Ni2Si (space group Pnma), freestanding [100]-oriented nanowire, 0.47 nm in diameter,, wire stoichiometry Ni5Si3, 8 atoms in the 1D unit cell
functional: RPBE on rescaled r2SCAN geometries
remark: this method missed its lab check on elements' work functions
work function Φ: 4.50 eV

CH3O adlayer on the Co/Si-terminated CoSi2(110) surface, 1.21 nm² surface supercell
functional: rev-vdW-DF2
remark: the surface itself rearranges; at best metastable in rev-vdW-DF2; may be far too high, as forms that rebuild the surface were set aside
work function at an adsorbate density of 13.2 nm⁻²: 2.57 eV
mean Bader charge per adsorbate at 13.2 per nm²: -0.84 e

RuAl (space group Pm-3m), freestanding [110]-oriented nanowire, 1.83 nm in diameter,, wire stoichiometry Al42Ru42, 84 atoms in the 1D unit cell
functional: RPBE on rescaled r2SCAN geometries
remark: this method missed its lab check on elements' work functions
work function Φ: 4.22 eV

an adlayer of CH on Rh(100), 1.16 nm² cell
functional: rev-vdW-DF2
work function at an adsorbate density of 6.9 nm⁻²: 4.42 eV
mean Bader charge per adsorbate at 6.9 per nm²: -0.43 e
work function at an adsorbate density of 7.7 nm⁻²: 4.33 eV
mean Bader charge per adsorbate at 7.7 per nm²: -0.41 e
work function at an adsorbate density of 8.6 nm⁻²: 4.24 eV
mean Bader charge per adsorbate at 8.6 per nm²: -0.39 e

adlayer of CO on Al-terminated D023-ZrAl3(110), 1.47 nm² surface supercell
functional: rev-vdW-DF2
remark: at best metastable in rev-vdW-DF2; a forced packing, past saturation
work function at an adsorbate density of 14.3 nm⁻²: 5.17 eV
work function at an adsorbate density of 16.3 nm⁻²: 5.35 eV
mean Bader charge per adsorbate at 16.3 per nm²: -0.70 e

CH3C overlayer on Ir(100), 1.19 nm² surface supercell
functional: rev-vdW-DF2
work function at an adsorbate density of 0.8 nm⁻²: 5.44 eV
mean Bader charge per adsorbate at 0.8 per nm²: -0.32 e
work function at an adsorbate density of 3.4 nm⁻²: 4.63 eV
mean Bader charge per adsorbate at 3.4 per nm²: -0.36 e
work function at an adsorbate density of 5.0 nm⁻²: 4.30 eV
mean Bader charge per adsorbate at 5.0 per nm²: -0.37 e

NH2 overlayer on the Al/Cu-terminated θ-CuAl2(101) surface, 1.41 nm² surface supercell
functional: rev-vdW-DF2
remark: the surface itself rearranges
work function at an adsorbate density of 2.8 nm⁻²: 3.48 eV
mean Bader charge per adsorbate at 2.8 per nm²: -0.81 e
work function at an adsorbate density of 4.3 nm⁻²: 3.00 eV
mean Bader charge per adsorbate at 4.3 per nm²: -0.84 e
work function at an adsorbate density of 5.7 nm⁻²: 2.60 eV
mean Bader charge per adsorbate at 5.7 per nm²: -0.83 e

Ni2Al3 (space group P-3m1), freestanding [0001]-oriented nanowire, 1.19 nm in diameter,, wire stoichiometry Al24Ni16, 40 atoms in the 1D unit cell
functional: r2SCAN meta-GGA
remark: this method missed its lab check on elements' work functions
work function Φ: 4.58 eV

Os (space group P63/mmc), freestanding 1.08 nm (0001) film, 5 atomic planes, ordered array of 7.7 H adatoms per nm² on the upper surface
functional: r2SCAN meta-GGA
remark: this method missed its lab check on elements' work functions
average work function of the top and bottom surfaces: 5.20 eV

MoO3 overlayer on Mo(321), 1.11 nm² surface supercell
functional: rev-vdW-DF2
work function at an adsorbate density of 0.9 nm⁻²: 4.62 eV
mean Bader charge per adsorbate at 0.9 per nm²: -1.62 e
work function at an adsorbate density of 3.6 nm⁻²: 5.20 eV
mean Bader charge per adsorbate at 3.6 per nm²: -1.67 e
work function at an adsorbate density of 7.2 nm⁻²: 6.11 eV
mean Bader charge per adsorbate at 7.2 per nm²: -1.08 e

Cl/Co(0001) with 1.6 Cl atoms nm⁻² adsorbed on the originally clean surface, surface unit cell of 0.63 nm²
functional: rev-vdW-DF2//r2SCAN+rVV10
remark: r2SCAN+rVV10 missed its lab check on level shifts
Φ: 5.19 eV
work function change relative to the unmodified surface: -0.04 eV

RhSi (space group Pnma), freestanding 0.77 nm (010) film, number of atomic layers N = 5
functional: r2SCAN meta-GGA
remark: this method missed its lab check on elements' work functions; magnetic here, unlike the bulk, perhaps spuriously
work function Φ: 4.84 eV

ZrSi2 (space group Cmcm), freestanding [001]-oriented nanowire, 0.84 nm in diameter,, wire stoichiometry Zr4Si8, 12 atoms in the 1D unit cell
functional: RPBE on rescaled r2SCAN geometries
remark: this method missed its lab check on elements' work functions
work function Φ: 3.86 eV

WC (space group P-6m2), freestanding [0001]-oriented nanowire, 1.59 nm in diameter,, wire stoichiometry W27C27, 54 atoms in the 1D unit cell
functional: PBEsol on rescaled r2SCAN geometries
remark: this method missed its lab check on elements' work functions
work function Φ: 5.17 eV

W2N (space group I41/amd), freestanding 0.21 nm (100) film, 1-atom-thick layer
functional: RPBE on rescaled r2SCAN geometries
remark: this method missed its lab check on elements' work functions
work function Φ: 4.47 eV

NiSi (space group Pnma), free-standing 2.04 nm diameter [010] nanowire, 92 atoms per repeat, as Ni46Si46
functional: r2SCAN meta-GGA
remark: this method missed its lab check on elements' work functions
work function Φ: 4.74 eV

VSi2 (space group P6222), free-standing 0.74 nm thick (10-11) film, 16 atomic layers, both faces Si-terminated and cut 0.60 Å above the next Si layer
functional: r2SCAN meta-GGA
remark: this method missed its lab check on elements' work functions; magnetic here, unlike the bulk, perhaps spuriously
work function Φ: 5.05 eV

MoP (space group P-6m2), freestanding 1.12 nm (10-10) film, asymmetric slab of 8 atomic layers, ordered O adlayer (9.7 atoms/nm²) on the P-terminated top surface
functional: PBEsol on rescaled r2SCAN geometries
remark: this method missed its lab check on elements' work functions
average work function of the top and bottom surfaces: 5.55 eV

Al3Ti (space group I4/mmm), freestanding 1.37 nm (112) film, Al3Ti-type (D0₂₂), slab of 6 atomic layers
functional: RPBE on rescaled r2SCAN geometries
remark: this method missed its lab check on elements' work functions
work function Φ: 3.98 eV

ScAl (space group Pm-3m), freestanding 2.39 nm (110) film, number of atomic layers N = 10
functional: PBEsol on rescaled r2SCAN geometries
remark: this method missed its lab check on elements' work functions
work function Φ: 3.67 eV

PdSi (space group Pnma), freestanding 1.38 nm (010) film, number of atomic layers N = 8
functional: PBEsol on rescaled r2SCAN geometries
remark: this method missed its lab check on elements' work functions
work function Φ: 4.71 eV

Al2Sc (space group Fd-3m), freestanding 1.83 nm (100) film, 19 atomic layers, symmetric Al termination
functional: PBEsol on rescaled r2SCAN geometries
remark: this method missed its lab check on elements' work functions
work function Φ: 4.30 eV

Pd2Al3 (space group P-3m1), freestanding [2-1-10]-oriented nanowire, 1.2 nm in diameter,, wire stoichiometry Al18Pd12, 30 atoms in the 1D unit cell
functional: RPBE on rescaled r2SCAN geometries
remark: this method missed its lab check on elements' work functions
work function Φ: 4.21 eV

IrSi (space group Pnma), free-standing 0.86 nm diameter [001] nanowire, 26 atoms per repeat, as Ir13Si13
functional: r2SCAN meta-GGA
remark: this method missed its lab check on elements' work functions
work function Φ: 4.83 eV

OsSi (space group Pm-3m), free-standing 0.42 nm thick (110) film, 2 atomic layers
functional: PBEsol on rescaled r2SCAN geometries
remark: this method missed its lab check on elements' work functions
work function Φ: 5.22 eV

Br-covered (15.3 per nm²) rearranged C54-TiSi2(001), starting from the bare surface, surface unit cell of 1.57 nm²
functional: r2SCAN+rVV10
remark: a lower structure may exist; a rebuilt layer, which a real surface needn't reach; r2SCAN+rVV10's magnetism here may be an artefact
Φ: 4.76 eV
work function change relative to the unmodified surface: 0.26 eV

Al3Hf (space group I4/mmm), freestanding 1.88 nm (101) film, D0₂₂ structure, 21 atomic layers, Al-terminated on both faces with the cut 0.90 Å above the next Al layer
functional: PBEsol on rescaled r2SCAN geometries
remark: this method missed its lab check on elements' work functions; partly reconstructed from the ideal cut
work function Φ: 4.16 eV

single V atom on freestanding 1T-TiS2 monolayer with two S vacancies at nearest sites on opposite faces, as adsorbed, periodic sheet model with 46 atoms
functional: r2SCAN+rVV10
electron work function at the surface on the atom's side: 5.16 eV

clean Pd(100) slab, surface unit cell of 1.21 nm²
functional: RPBE//r2SCAN+rVV10
remark: its electronic state is in doubt; r2SCAN+rVV10's magnetism here may be an artefact
Φ: 4.90 eV

H/Ag(111) with 6.9 H atoms nm⁻² adsorbed on the originally clean surface, surface unit cell of 0.86 nm²
functional: RPBE//r2SCAN+rVV10
remark: r2SCAN+rVV10 missed its lab check on level shifts
Φ: 4.50 eV
work function change relative to the unmodified surface: 0.24 eV

TaN(100) slab (cubic polymorph), initially bare, with H surface coverage of 2.6 atoms per square nanometre, surface unit cell of 0.77 nm²
functional: RPBE//r2SCAN+rVV10
remark: r2SCAN+rVV10's magnetism here may be an artefact; the starting surface has a lower form
Φ: 3.88 eV
work function change relative to the unmodified surface: 0.93 eV

bare Nb(110), 0.92 nm² cell
functional: rev-vdW-DF2//r2SCAN+rVV10
Φ: 4.72 eV